Computed values

Task: estimate the PBE0-D3(BJ) result for gaseous [Ga(OSiMe3)3]2.
Answer: shortest Ga-O bond length (center to ligand) 1.768 Å, max. Ga-O bond length (central atom to ligand) 1.912 Å, IAO partial charge of the central Ga atom 1.19 e, net atomic charge of the central gallium atom by Bader partitioning 1.99 e and through-space distance between the two central atoms 2.862 Å

Q: What does r2SCAN+rVV10 on rescaled PBEsol geometries give for the (221) surface of NiSi₂ (fluorite structure, unreconstructed, terrace ending in a whole Si-Ni-Si layer, vicinal to (111), second lowest-energy edge termination in PBEsol at midway chemical potentials, whose least coordinated atom is Ni with 4 neighbours, with 1 fewer Si atom per period than the crystal and its terraces would have) (remark: not checked against measurements)?
A: The surface formation energy (chemical potentials midway between the pure elements' limits) is 1.59 J m-2.

Q: What does B2GP-PLYP-D3(BJ)//ωB97X-D3(BJ) give for the gas-phase dissociative electron attachment e⁻ + Ge(NHMe)4 → Ge(NHMe)3⁻ + NHMe (remark: not checked against measurements)?
A: The thermochemical onset at 0 K is 1.88 eV.

Task: estimate the ωB97M-V//ωB97X-D3(BJ) result for dissociative electron attachment to gas-phase AgCl(NH₃) giving Ag(NH₃)⁻ (a weakly bound complex of fragments) + Cl (remark: not checked against measurements).
Answer: thermochemical onset at 0 K 3.22 eV